Calculated properties

bare Ir(111), ordered monolayer of the phosphonic acid C18H39O3P (R-PO(OH)2 → RPO3* + H2, R = octadecyl), 4.49 molecules per nm², 2 per cell / optB88-vdW on rev-vdW-DF2 geometries (remark: not checked against measurements; noisy by about 0.05 eV) / work function of the uncoated surface: 5.77 eV
gaseous CF3CH=CF2, name: 1,1,3,3,3-pentafluoropropene / G0W0@ωB97X-D3(BJ)//ωB97X-D3(BJ) (remark: not checked against measurements) / binding energy of occupied level 16 (counted from the highest, with levels of like energy grouped): 39.2 eV / binding energy of occupied level 17 (counted from the highest, with levels of like energy grouped): 41.1 eV
T-phase (P42/nmc) Hf₀.₅Zr₀.₅O₂ (101) film with 6 layers of metal ions and vacuum on both sides, indexed on a 3.6 × 3.6 × 5.2 Å cell, Hf and Zr in alternate planes, with 2 H2O taken up on each face, doped with 1 Ge for Hf per 45 Å² cell, dopants in the middle layers / r²SCAN+rVV10 (remark: not checked against measurements) / mean effective coordination number of Ge: 4.0 / mean bond length of Ge: 1.809 Å / mean Bader charge of Ge: 2.46 e / mean change in the bond vectors far from the dopants: 0.06 Å
amorphous gallium zinc oxide with an atomic Ga:Zn ratio of 1:2, O atom (neighbours Ga at 1.89 Å (which has 4 O), Zn at 1.99 Å (4 O), Zn at 2.00 Å (4 O), Zn at 2.05 Å (4 O); 3.89 Å from the defect) at an O vacancy holding one H (charge +1; as H on metal; the missing O was bonded to 1 Ga and 3 Zn; nearest metals Ga at 1.8 Å, Zn at 2.3 Å, Zn at 2.4 Å, Zn at 2.5 Å and Zn at 3.6 Å) / HSE06 on r²SCAN geometries (remark: such values missed their lab check; a learned potential made the glass) / quadrupole coupling C_Q of ¹⁷O: -2.20 MHz / field-gradient asymmetry η: 0.06
clean (101̄0)-oriented GaN surface, N atom (bonded to 3 H, and to Ga of the surface; donating an H bond to N) of intact adsorbed NH3, surface coverage 1.01 nm⁻² / HSE06 ΔSCF on r²SCAN+rVV10 geometries (remark: its lab check passed, but had no case like this) / core-level N 1s binding energy (from the vacuum level of the adsorbate-free surface, calibrated to one measured line): 405.73 eV / core-level N 1s binding-energy shift (relative to the substrate's own line): 3.95 eV
dimerized Si(100)-(2×1) with one terminal Si-H bond per dimer atom, etch step (*Si)2(*SiH)SiH + HCl(g) → (*Si)2SiHCl + *SiH2 (HCl breaking the Si-Si dimer bond; doped with P; P in place of a subsurface Si, two bonds from the site), supercell cross-section 1.18 nm² / RPBE//r²SCAN+rVV10 (remark: r2SCAN+rVV10 missed its lab check on barriers; a state is metallic, and so sensitive to the k-mesh; for very heavy doping, and the dopant's effect is uncertain by about 0.1 eV) / activation barrier (from the adsorbed state): 1.26 eV
amorphous In-Ga-Zn oxide (In:Ga:Zn = 1:4:1), O atom (bonded to 2 In and 1 Ga; to 2 In, 1 Ga and 1 Zn without the defect; 3.07 Å from the defect) at an O vacancy (charge +2; the missing O was bonded to 2 Ga and 1 Zn; nearest metals Zn at 2.0 Å, Ga at 2.4 Å, Ga at 3.0 Å, Zn at 3.5 Å and In at 3.6 Å) / HSE06 on r²SCAN geometries (remark: such values missed their lab check; a learned potential made the glass) / quadrupole coupling C_Q of ¹⁷O: 4.39 MHz
amorphous multicomponent oxide with In, Ga and Zn cations in a mole ratio of 5:1:3, O atom (bonded to 1 In and 2 Zn; to 2 In and 2 Zn without the defect; 1.67 Å from the defect) at interstitial H (charge +1; as a hydroxyl; nearest metals In at 2.5 Å, Ga at 2.5 Å, Zn at 2.9 Å, In at 2.9 Å and In at 3.1 Å) / r2SCAN meta-GGA (remark: such values missed their lab check; a learned potential made the glass; includes a lasting rearrangement of the glass; the sign means little, as η is near 1) / quadrupole coupling C_Q of ¹⁷O: 2.41 MHz / field-gradient asymmetry η: 0.91
amorphous multicomponent oxide with In, Ga and Zn cations in a mole ratio of 3:1:1, O atom (bonded to 2 In, 1 Ga and 1 Zn; 3.06 Å from the defect) at an O vacancy holding one H (charge -1; as H on metal; the missing O was bonded to 2 In and 2 Zn; nearest metals Zn at 1.7 Å, In at 2.2 Å, Zn at 2.3 Å, In at 2.6 Å and Zn at 3.7 Å) / r2SCAN meta-GGA (remark: not checked against measurements; a learned potential made the glass; it may ionize in a larger cell; metals trap two of the electrons, and in HSE06 such forms are almost never as stable as charge +1; without the cell's charged background, about 0.2 eV higher per unit of positive charge; with the core hole its sign may differ) / initial-state O 1s binding-energy shift (relative to its element's mean in the defect-free film): 0.28 eV / initial-state O 1s binding-energy shift (relative to the same atom without the defect): -0.20 eV
single Zr atom on suspended single-layer 1H-MoSe₂ with one V_Se in the top face, binding site reached from above the sheet / r²SCAN+rVV10 / Bader charge of Zr: 1.28 e / Hirshfeld moment of Zr: 0.00 μB / net spin moment: 0.0 μB / shortest Zr-Mo distance: 2.72 Å
amorphous multicomponent oxide with In, Ga and Zn cations in a mole ratio of 2:1:3, O atom (bonded to 2 In, 1 Ga and 1 Zn at 1.98 to 2.22 Å), pristine structure from quench run 3 / LAK on r²SCAN geometries (remark: such values missed their lab check; a learned potential made the glass) / quadrupole coupling C_Q of ¹⁷O: 3.77 MHz
Zn on Hf's site near the interface of amorphous HfO2 on amorphous InGaZn4O7, 1.9 Å into the amorphous HfO2 from interface 2, at a site bonded to 8 O, Fermi level at the VBM of amorphous InGaZn4O7, against hcp Zn and hcp Hf / r2SCAN meta-GGA (remark: one site in one model; a charge may be bound only by the small cell; not checked against measurements) / formation energy (charge -1): 10.17 eV